First-principles data

With PBEsol, we obtain for ordered Zn<sub>0.25</sub>Cd<sub>0.75</sub>SeO<sub>3</sub> [P-1, No. 2] an average bond length from Zn to its 6 closest atoms of 2.155 angstrom.